First-principles data

Ag4PuF10 in I4/m / r2SCAN / formation energy -2.14 eV/atom
BaCu2Ge2O7 in Pnma / r2SCAN+U / formation energy -1.85 eV/atom
Sc(H2PO4)3 in R3c / r2SCAN / formation energy -2.04 eV/atom
HfZr2InC in P4/mmm / r2SCAN / formation energy -0.61 eV/atom
Ba3LaLuS6 in R-3c / r2SCAN+rVV10 / formation energy -2.50 eV/atom
LiNiPaO4 in Imma / r2SCAN+U / formation energy -2.73 eV/atom
Fr2KAmCl6 in Fm-3m / r2SCAN+rVV10 / formation energy -2.37 eV/atom
RbMgZnBr5 in C2/c / r2SCAN+rVV10 / formation energy -1.51 eV/atom
Y2PdZn16 in R3m / r2SCAN / formation energy -0.33 eV/atom
Ti5Mn4Fe in P4/mmm / r2SCAN / formation energy -0.14 eV/atom
Fe14CoSi in Cmmm / r2SCAN / formation energy -0.09 eV/atom
ZrGaGe in Cmcm / r2SCAN / formation energy -0.60 eV/atom